Formula & Symmetry & Method & Remark & Highest zone-center phonon [cm⁻¹] \\
\hline
LiAg2SbSe4 & P-42m & PET-OMat-S (machine-learned potential) & without LO-TO splitting & 329 \\